MgZnO (25% Mg)/ZnO heterostructure, strained to ZnO (10−10) by HSE06+SOC → electron barrier from the first layer into the second -0.316 eV, computed first layer's gap 3.02 eV, computed second layer's gap 2.47 eV
Al₀.₆₈₇₅Ga₀.₃₁₂₅As₀.₈₇₅Sb₀.₁₂₅/In₀.₀₆₂₅Al₀.₄₃₇₅Ga₀.₅P heterostructure, strained to GaAs (001) by HSE06+SOC → electron barrier from the first layer into the second -0.238 eV, hole barrier from the first layer into the second 0.458 eV, computed first layer's gap 1.63 eV, computed second layer's gap 1.85 eV
AlGaSb (43.75% Al)/InAlSb (31.25% In) heterostructure, strained to In₀.₃₁₂₅Ga₀.₆₈₇₅Sb (110) by HSE06+SOC → electron barrier from the first layer into the second 0.347 eV, hole barrier from the first layer into the second 0.114 eV, computed first layer's gap 0.840 eV, computed second layer's gap 1.30 eV
AlGaSb (12.5% Al)/InAlAs (43.75% In) heterostructure, strained to AlAs₀.₅Sb₀.₅ (110) by HSE06+SOC → electron barrier from the first layer into the second -0.199 eV, hole barrier from the first layer into the second 1.10 eV, computed first layer's gap 0.509 eV, computed second layer's gap 1.41 eV
ZnCdSe (43.75% Zn)/Zn₀.₁₂₅Cd₀.₂₅Mg₀.₆₂₅S₀.₁₂₅Se₀.₁₂₅Te₀.₇₅ heterostructure, strained to GaSb (001) by HSE06+SOC → electron barrier from the first layer into the second 0.869 eV, hole barrier from the first layer into the second -0.257 eV, computed first layer's gap 1.51 eV, computed second layer's gap 2.12 eV
SiGe (90.625% Ge)/ZnSe heterostructure, strained to Ge (110) by HSE06+SOC (remark: this method failed a lab check: barrier for electrons) → electron barrier from the first layer into the second 0.0380 eV
In0.8125Al0.1875As/In0.875Ga0.125As on InAs(001) by HSE06+SOC → electron barrier from the first layer into the second -0.244 eV, hole barrier from the first layer into the second -0.0886 eV, computed first layer's gap 0.589 eV, computed second layer's gap 0.256 eV
InGaP (56.25% In)/AlAs heterostructure, strained to GaAs (001) by HSE06+SOC → electron barrier from the first layer into the second 0.0176 eV, hole barrier from the first layer into the second 0.119 eV, computed first layer's gap 1.84 eV, computed second layer's gap 1.97 eV
InAlSb (12.5% In)/InAlAs (37.5% In) heterostructure, strained to AlAs₀.₃₁₂₅Sb₀.₆₈₇₅ (001) by HSE06+SOC → electron barrier from the first layer into the second -0.455 eV, hole barrier from the first layer into the second 0.610 eV, computed first layer's gap 1.19 eV, computed second layer's gap 1.35 eV
Al₀.₁₈₇₅Ga₀.₈₁₂₅As₀.₈₁₂₅P₀.₁₈₇₅/AlAs heterostructure, strained to GaAs (001) by HSE06+SOC → electron barrier from the first layer into the second -0.129 eV, hole barrier from the first layer into the second 0.417 eV, computed first layer's gap 1.68 eV, computed second layer's gap 1.97 eV
InP/InGaP (62.5% In) heterostructure, strained to InP (001) by HSE06+SOC → electron barrier from the first layer into the second 0.102 eV, hole barrier from the first layer into the second -0.152 eV, computed first layer's gap 1.38 eV, computed second layer's gap 1.33 eV
β-(Al₀.₇₅In₀.₂₅)₂O₃/β-(In₀.₁₂₅Ga₀.₈₇₅)₂O₃ heterostructure, strained to β-Ga₂O₃ (010) by a dielectric-dependent hybrid+SOC → electron barrier from the first layer into the second -1.07 eV, computed first layer's gap 6.08 eV, computed second layer's gap 4.85 eV
Zn0.125Cd0.875Te/MgTe on Zn0.25Cd0.75Te(001) by HSE06+SOC → electron barrier from the first layer into the second 0.969 eV, hole barrier from the first layer into the second 0.746 eV, computed first layer's gap 1.30 eV, computed second layer's gap 3.02 eV
β-(Al0.125Ga0.875)2O3/β-(In0.125Ga0.875)2O3 heterostructure, strained to β-(In0.125Ga0.875)2O3 (−201) by a dielectric-dependent hybrid+SOC → electron barrier from the first layer into the second -0.139 eV, computed first layer's gap 4.97 eV, computed second layer's gap 4.76 eV
CdSe/CdS heterostructure, strained to InP (001) by HSE06+SOC → electron barrier from the first layer into the second 0.134 eV, hole barrier from the first layer into the second 0.654 eV, computed first layer's gap 1.30 eV, computed second layer's gap 2.09 eV
InGaAs (37.5% In)/InGaAs (31.25% In) heterostructure, strained to GaAs (001) by HSE06+SOC → electron barrier from the first layer into the second 0.0402 eV, hole barrier from the first layer into the second 0.0152 eV, computed first layer's gap 0.823 eV, computed second layer's gap 0.878 eV
Si/SiGe (53.125% Ge) heterostructure, strained to Si₀.₇₅Ge₀.₂₅ (001) by HSE06+SOC → electron barrier from the first layer into the second 0.344 eV, hole barrier from the first layer into the second -0.426 eV, computed first layer's gap 0.961 eV, computed second layer's gap 0.879 eV
Ge/SiGe (40.625% Ge) heterostructure, strained to Si (110) by HSE06+SOC → electron barrier from the first layer into the second -0.0481 eV, hole barrier from the first layer into the second 0.648 eV, computed first layer's gap 0.173 eV, computed second layer's gap 0.772 eV
AlGaSb (56.25% Al)/InPSb (37.5% Sb) heterostructure, strained to Al₀.₅₆₂₅Ga₀.₄₃₇₅Sb (001) by HSE06+SOC → electron barrier from the first layer into the second -0.893 eV, hole barrier from the first layer into the second 0.165 eV, computed first layer's gap 1.24 eV, computed second layer's gap 0.511 eV
In0.3125Ga0.6875As/Al0.125Ga0.875As0.8125Sb0.1875 on GaAs(001) by HSE06+SOC → electron barrier from the first layer into the second 0.420 eV, hole barrier from the first layer into the second -0.0972 eV, computed first layer's gap 0.878 eV, computed second layer's gap 1.20 eV
InGaAs (12.5% In)/In₀.₁₈₇₅Al₀.₃₇₅Ga₀.₄₃₇₅As₀.₇₅Sb₀.₂₅ heterostructure, strained to GaAs (001) by HSE06+SOC → electron barrier from the first layer into the second 0.375 eV, hole barrier from the first layer into the second -0.230 eV, computed first layer's gap 1.09 eV, computed second layer's gap 1.23 eV
Al0.75Ga0.25P/Al0.625Ga0.375P on Al0.75Ga0.25P(110) by HSE06+SOC → electron barrier from the first layer into the second 0.0756 eV, hole barrier from the first layer into the second -0.0790 eV, computed first layer's gap 2.24 eV, computed second layer's gap 2.24 eV
GaAs/InGaP (56.25% In) heterostructure, strained to In₀.₆₂₅Al₀.₃₇₅P (001) by HSE06+SOC → electron barrier from the first layer into the second 0.151 eV, hole barrier from the first layer into the second 0.470 eV, computed first layer's gap 1.11 eV, computed second layer's gap 1.74 eV
Hg₀.₂₅Mg₀.₇₅S₀.₈₇₅Te₀.₁₂₅/GaAsSb (50% Sb) heterostructure, strained to InP (110) by HSE06+SOC (remark: this method failed a lab check: barrier for electrons) → electron barrier from the first layer into the second 0.0569 eV
In0.875Ga0.125As/In0.8125Al0.0625Ga0.125As0.25P0.75 on In0.875Al0.125As(001) by HSE06+SOC → electron barrier from the first layer into the second 0.425 eV, hole barrier from the first layer into the second 0.190 eV, computed first layer's gap 0.338 eV, computed second layer's gap 0.953 eV
InP/In₀.₆₂₅Ga₀.₃₇₅As₀.₁₂₅P₀.₈₇₅ heterostructure, strained to InP (001) by HSE06+SOC → electron barrier from the first layer into the second 0.0295 eV, hole barrier from the first layer into the second -0.181 eV, computed first layer's gap 1.38 eV, computed second layer's gap 1.23 eV
ZnCdSe (37.5% Zn)/Hg₀.₄₃₇₅Zn₀.₂₅Cd₀.₁₈₇₅Mg₀.₁₂₅Se heterostructure, strained to InP (001) by HSE06+SOC → electron barrier from the first layer into the second -0.482 eV, hole barrier from the first layer into the second -0.196 eV, computed first layer's gap 1.62 eV, computed second layer's gap 0.940 eV
Al₀.₇₅Ga₀.₂₅As₀.₆₈₇₅Sb₀.₃₁₂₅/InGaAs (62.5% In) heterostructure, strained to InP (110) by HSE06+SOC → electron barrier from the first layer into the second -0.993 eV, hole barrier from the first layer into the second -0.0559 eV, computed first layer's gap 1.60 eV, computed second layer's gap 0.553 eV
HgMgSe (31.25% Hg)/ZnMgSe (43.75% Zn) heterostructure, strained to InP (110) by HSE06+SOC → electron barrier from the first layer into the second 0.628 eV, hole barrier from the first layer into the second 0.261 eV, computed first layer's gap 1.90 eV, computed second layer's gap 2.79 eV
CdS0.125Te0.875/CdSe0.1875Te0.8125 on CdTe(110) by HSE06+SOC → electron barrier from the first layer into the second 0.00249 eV, hole barrier from the first layer into the second 0.0314 eV, computed first layer's gap 1.06 eV, computed second layer's gap 1.09 eV
HgCdS (31.25% Hg)/HgMgS (68.75% Hg) heterostructure, strained to CdS (001) by HSE06+SOC → electron barrier from the first layer into the second -0.0754 eV, hole barrier from the first layer into the second -0.0829 eV, computed first layer's gap 1.48 eV, computed second layer's gap 1.32 eV
SrSn₀.₅Ti₀.₅O₃/SrSn₀.₂₅Ti₀.₇₅O₃ heterostructure, strained to SrSn₀.₅Ti₀.₅O₃ (001) by a dielectric-dependent hybrid+SOC (remark: this method failed a lab check: barrier for electrons) → electron barrier from the first layer into the second -1.19 eV